- clean ruthenium (0001) surface, reaction MoO2Cl2 → MoO2Cl2* (between the inhibitors) at a full inhibitor layer of butanethiol (bound by BuSH → C4H9S* + ½ H2; 5.7 per nm²), less one molecule per cell,, surface cell area 1.57 nm²: rev-vdW-DF2//r²SCAN+rVV10 (remark: not checked against measurements) adsorbed-product state energy with respect to the isolated reactants -2.54 eV
- ruthenium aluminide (RuAl) [Pm-3m, #221], titanium at the ruthenium position (Ti_{Ru}): optB86b-vdW on r²SCAN geometries (remark: not checked against measurements) solution energy of Ti relative to bulk Ti and bulk Ru 0.06 eV
- hydroxylated anatase TiO2(001), with 4.7 terminal OH per nm², Si atom (in C3H9Si; bonded to 3 C, and to O of the surface) of the adsorbed product of the step O-H* + SiMe3(NMe2) → O-SiMe3* + HNMe2, coverage 0.78 per nm²: r²SCAN+rVV10 (remark: the real surface's full reconstruction is left out; the product may have lower forms) Si-C bond distance 1.86 angstrom, length of the Si-O bond to the substrate 1.69 angstrom, height above the topmost non-hydrogen atom of the adsorbate-free surface 1.7 angstrom
- superlattice built from repeated rutile TiO2/ZrO2 (110) bilayers, period of 3 + 1 cation planes, relaxed to zero stress, space group Pm, axes a ≤ b referred to the ideal rutile cell: r²SCAN+rVV10 (remark: not checked against measurements; the rutile cell can't hold a distortion that may lower it; functionals give different space groups; the cell is polar, so this may be a frozen ferroelectric's response; undoped rutile TiO2 comes out much too soft) P_ion (formal charges) 7.7 μC/cm²
- amorphous 4:2:3 indium-gallium-zinc oxide, Ga atom (bonded to 4 O; 3.48 Å from the defect) at an O vacancy holding two H (charge 0; as two H on metals; the missing O was bonded to 3 In; nearest metals In at 2.0 Å, In at 2.2 Å, In at 2.3 Å, Ga at 3.0 Å and Zn at 3.1 Å): r2SCAN (remark: such values missed their lab check; a learned potential made the glass) ⁷¹Ga QCC (C_Q) 19.8 MHz, EFG tensor asymmetry 0.77
- gas-phase reaction VFCl3 → VCl3 + F: a collision-limit estimate on r²SCAN-D4//PBE0-D3(BJ) (remark: not checked against measurements) log10(k∞,max/s⁻¹) at 200 °C -35.9, log10(k∞,max/s⁻¹) at 300 °C -26.7, log10(k∞,max/s⁻¹) at 400 °C -20.3
- Al2O3 film on the GaN(0001) substrate, O atom (bonded to 3 Al at 1.77 to 2.08 Å; 3.0 Å from the defect's centre; 3.4 Å into the amorphous Al2O3 from the interface at the Ga face (0001) of GaN) at an O vacancy (charge +2; 0.8 Å into the amorphous Al2O3 from the interface at the Ga face (0001) of GaN) in a stack: r²SCAN ΔSCF on HSE06 geometries (remark: atoms' shifts narrowly missed their lab check; one small model of the interface; the glass has partly ordered; includes a wider rearrangement of the stack) oxygen 1s binding energy minus its average over the interior of the amorphous Al2O3 lacking the defect 0.12 eV
- a shorted capacitor of polar (Pca21) Hf0.5Zr0.5O2 (111) between Ru(0001) electrodes, 6 cation planes thick, ordered alloy, hcp Ru strained to fit the film, abrupt single-domain model, polarization counted from cubic fluorite, with Nb in place of all the outermost cations and 1/2 O added for each outermost cation at its top interface, polarized away from the top interface: r²SCAN+rVV10 (remark: not checked against measurements) polarisation along the film normal at mid-thickness as a proportion of its bulk value 117 %
- Si(100)-(2×1), with one H on each dimer atom, etch step (*Si)2SiH2 → the surface without it + SiH2(g) (SiH2 leaving; once the site has reacted with 1 H2), 1.18 nm² cell: HSE06-D3(BJ)//r²SCAN+rVV10 (remark: its k-points omit Γ, so the gap may be too wide) calculated band gap of the thin slab before the reaction step, including surface states 2.18 eV, HOMO level of the slab before the etch step (E_vac = 0) -5.53 eV, vacuum-aligned LUMO level of the starting slab -3.35 eV, calculated post-step slab gap (thin slab, incl. surface states, free of gaseous products) 1.39 eV, E_HOMO − E_vac of the slab (after the step, any gaseous product desorbed) -5.59 eV, position of the slab's lowest empty electronic level after the step and loss of any gaseous product (vacuum level set to zero) -4.20 eV
- wurtzite Al0.75Sc0.25N with Zn on 12.5% of the cation sites and compensating vacancies on 4.17% of the N sites, 0 GPa, Al30Sc12Zn6N46 quasirandom supercell, single configuration: PBEsol open-circuit longitudinal sound velocity along the c axis 7.88 km/s
- two-atom system of uncharged Zr and Hg in free space, lowest state found, repulsive part of V(R), classical collision of moving Hg with stationary Zr, lab-frame projectile energy: scalar-relativistic r²SCAN (remark: not checked against measurements) stopping cross section due to elastic nuclear collisions at 320 eV 746 eV Å², stopping cross section due to elastic nuclear collisions at 960 eV 1440 eV Å², stopping cross section due to elastic nuclear collisions at 3199 eV 2780 eV Å², stopping cross section due to elastic nuclear collisions at 9597 eV 4620 eV Å²
- electron-attachment-induced fragmentation of vapor-phase MoHF4 into MoHF3⁻ and neutral F: r²SCAN-D4//ωB97X-D3(BJ) (remark: not checked against measurements) 0 K thermochemical limit for the reaction 2.80 eV
- a-HfO2 with a surface OH coverage of 6.7 per nm², reaction O-[C3H9Si]* + MoCl5 → O-MoCl4* + [C3H9Si]Cl at a full inhibitor layer of (dimethylamino)trimethylsilane (bound by SiMe3(NMe2) + H* → SiC3H9* + C2H7N; 2.5 per nm²), less one molecule per cell,, surface cell area 1.19 nm²: optB88-vdW//r²SCAN+rVV10 (remark: not checked against measurements; one patch of a glass that a learned potential made; other bonds change too) transition-state energy relative to the separated reactants 0.15 eV, Ea from the adsorbed state 2.24 eV, adsorbed-product state energy with respect to the isolated reactants -2.09 eV, overall reaction energy, separated reactants to separated products -1.26 eV
- amorphous 2:1:2 indium-gallium-zinc oxide, Zn atom (bonded to 4 O; 3.57 Å from the defect) at an O vacancy (charge 0; the missing O was bonded to 2 In and 2 Zn; nearest metals Zn at 1.8 Å, In at 1.9 Å, Zn at 2.2 Å, In at 2.5 Å and In at 2.9 Å): r2SCAN (remark: not checked against measurements; a learned potential made the glass; it may ionize in a larger cell; with the core hole its sign may differ) initial-state Zn 1s core-level binding energy shift relative to the Zn average in the defect-free film 0.61 eV, defect-induced initial-state shift in the Zn 1s binding energy of the same atom 0.15 eV
- TS2 for Ge–Sn bond cleavage in GeH2(OH)-SnH3 (GeSn cluster model) by aqueous HF2⁻, 3 further explicit waters, etchant at 1 mol/L, direct path with no adduct; at this point: Ge-F forms and H transfer: B3LYP-D4/C-PCM Ge–Sn distance to the leaving group 4.989 angstrom, modulus of the imaginary frequency ωi 135 cm-1, bond-forming Ge–F distance 2.339 angstrom, entering group–reaction centre–leaving group angle 83 degrees
- short-circuited TiN(111)/Pca2_1-Hf0.5Zr0.5O2(001)/TiN(111) heterostructure with each electrode terminated by its Ti plane, 8 cation planes thick, ordered alloy, rock-salt TiN strained to fit the film, abrupt single-domain model, polarization counted from cubic fluorite, polarized from bottom to top, with one O vacancy between cation planes 3 and 4 from the bottom, on a site that is fourfold in the bulk, one per 79 Å², neutral cell: PBEsol on r²SCAN+rVV10 geometries (remark: not checked against measurements; the film became distorted at an interface) energy of vacancy formation (uncorrected, O2 reservoir at 0 K) 6.09 eV
- breakdown of Mo(PF2)(PF3) already adsorbed on molybdenum (110) into Mo(PF3)* and PF2*: RPBE//rev-vdW-DF2 (remark: this method puts whole depositions too far uphill) ΔrE for separately adsorbed species -0.08 eV
- Si0.5Ge0.5(100)-(2×1), with one H on each dimer atom, Ge2H6 adsorbed, 1.22 nm² cell: r²SCAN+rVV10 (remark: one random arrangement of the alloy) dipole moment change per cell upon adsorption (positive end outward = positive) 0.00 e Å, ΔE_ZPE of adsorption 0.02 eV, ΔS_ads (harmonic, 250 °C, 1 bar) -148 J/(mol K)
- InGaZnO4 (amorphous, low density, 5.53 g/cm³), O atom (bonded to 2 Ga and 1 Zn; 3.93 Å from the defect) at an O vacancy (charge +2; the missing O was bonded to 3 Ga and 1 Zn; nearest metals Ga at 2.1 Å, Zn at 2.3 Å, Ga at 2.4 Å, Ga at 2.4 Å and Ga at 3.1 Å): HSE06 on r²SCAN geometries (remark: such values missed their lab check; a learned potential made the glass) ¹⁷O quadrupole coupling constant (C_Q) 5.52 MHz
- zinc blende GaN co-doped with 25% Zn and 12.5% Nb on the cation sites, 0 GPa, Ga30Zn12Nb6N48 quasirandom supercell, single configuration: HSE06 on r²SCAN+rVV10 geometries (remark: this method missed its lab check) calculated Eg (counting any defect levels) 1.92 eV
- an isolated pair of neutral Os and Pt atoms, lowest electronic state found, relative to the separate atoms: scalar-relativistic r²SCAN (remark: not checked against measurements) interatomic potential energy U(r) at r = 1 Å 310.2 eV
- GeO2 with an amorphous structure, reaction Ge-O + HF → Ge-F + H-O of one molecule with one Ge-O bond, for one 1.76 Å Ge–O bond chosen for its low-energy transition state, attacked Ge coordinated by 4 O, leaving O by 2 Ge, Ge–O–Ge angle 110°: rev-vdW-DF2 on r²SCAN+rVV10 geometries (remark: not checked against measurements; a learned potential made the glass; other bonds change too) relative energy ΔE of the reactant complex (free gas + empty glass = 0) -0.59 eV
- 3C-SiC (space group F-43m) doped with 1.5×10²¹ cm⁻³ Ga occupying 3.12% of the Si sites, neutral dopants arranged periodically, fixed undoped r2SCAN cell, without spin-orbit interaction: r2SCAN (remark: not checked against measurements) energy of the lowest VBM-derived level in the doped crystal relative to the undoped VBM -0.588 eV, spectral weight carried by the lowest component of the split valence band maximum 10 %, doping-induced shift of the second-lowest sublevel of the split valence band edge 0.134 eV, weight of the second-lowest split VBM level in the spectral function 88 %
- 4H-silicon carbide, molybdenum at the silicon position (Mo_{Si}), 4H, Si(k) site, q = +2, free-carrier scattering neglected, directionally averaged: HSE06 (partly with r²SCAN force constants) + T-matrix and Boltzmann transport (remark: the same calculation in r2SCAN missed its lab check on dopants that give free carriers; the defect's scattering is probably a little low; from a small supercell, whose images affect the defect strongly) phononic thermal conductivity at 300 K with 1 × 10¹⁷ defects per cubic centimeter 468 W/m·K, lattice thermal conductivity at 300 K for a defect concentration of 1 × 10¹⁸ cm⁻³ 442 W/m·K, lattice thermal conductivity at 300 K for a defect concentration of 1 × 10¹⁹ cm⁻³ 338 W/m·K, lattice heat conductivity for 1 × 10²⁰ defects per cubic centimetre at 300 K 175 W/m·K